Simulation summary

When triclinic As2 O2 S1 [P1] is calculated with HSE06+D3, the volume is 20.3 Å³ per atom.
When orthorhombic Cr1 Pt1 [Pmma] (-2% biaxial strain in the (001) plane) is calculated with DFT-PBEsol, the computed VBM–CBM gap is 0.00 eV.
We ran SevenNet-l3i5 (machine-learned potential) on Li2CaMgI6 [R3] and found that its elastic stiffness coefficient c44 is 8.92 GPa, its Poisson's ratio (Voigt–Reuss–Hill average) is 0.322, its longitudinal sound velocity vl (polycrystalline) is 2.810 km s⁻¹, its isotropic aggregate VS is 1.440 km s⁻¹ and its elastic Debye temperature θD is 148.1 K.
When Co3PdNi4 [C2/m] is calculated with DFT-r2SCAN, the magnetic moment is 1.09 Bohr magnetons per atom.
We ran DFT-PBEsol on Sc2Ir4SnGe [P4/nmm] and found that its bulk elastic modulus is 210 GPa.
We ran DFT-r2SCAN on Ba2ScO4 [I4/mmm] and found that its volume is 16.6 Å³ per atom.
We ran DFT-PBEsol on orthorhombic Cr1 H5 Ti1 [Immm] and found that its magnetic moment is 0.39 Bohr magnetons per atom.
When tetragonal Al3 Co1 Cu8 Ti4 [P4/mmm] (at 8 GPa) is calculated with HSEsol (remark: doubtful: the cell isn't fully relaxed), the magnetic moment is 0.36 Bohr magnetons per atom.
We ran DFT-r2SCAN on orthorhombic-I zirconium oxide [Pbca] and found that its maximum distance from O to its first-shell neighbors is 2.233 Å.
We ran HSE12s on AuCu2Ag [P4/mmm] and found that its elastic stiffness coefficient c13 is 106.7 GPa, its elastic stiffness coefficient c33 is 118.4 GPa, its elastic stiffness coefficient c44 is 60.16 GPa, its Poisson's ratio (Voigt–Reuss–Hill average) is 0.378, its longitudinal sound velocity vl (polycrystalline) is 3.554 km s⁻¹ and its isotropic aggregate VS is 1.574 km s⁻¹.
When orthorhombic Al4CO4 (aluminium tetraoxycarbide) [Cmc2_1] (+1% uniaxial strain along [100]) is calculated with v2-sregTM, the median energy of optical excitations is 9.073 eV.
When CrB-type YGe is calculated with DFT-PBEsol, the isotropic aggregate VS is 3.115 km s⁻¹ and the elastic Debye temperature θD is 366.2 K.
We ran DFT-r2SCAN on rhombohedral Ba1 F6 Os1 [R-3m] (at 5 GPa) and found that its magnetic moment is 0.25 Bohr magnetons per atom.
When monoclinic Ag3 Cu5 [Cm] is calculated with DFT-HSE06, the D(E) averaged from about 0.2 eV below to about 0.2 eV above EF is 0.228 states/eV per atom.
When Sc2YB2N5 [R3m] (at 1.5 GPa) is calculated with PET-MAD-S 1.6 (machine-learned potential), the volume is 10.8 Å³ per atom.
When rhombohedral Be1 Cu4 S5 [R3m] is calculated with DFT-PBEsol, the formation energy per atom is -0.38 eV/atom.